Simulation summary

Mg2AgCuAs2 [P-4m2] by PBE -> lattice constant a 4.061 Å, length of lattice vector c 6.630 Å
Si3CGe2 [P3m1], Sb substituting for Si (site 5 of 6), 16.7% Sb by r²SCAN -> lattice constant a 3.772 Å, average of the 4 shortest interatomic distances from the doping site 2.352 Å, relative change in mean atomic volume 7.972 %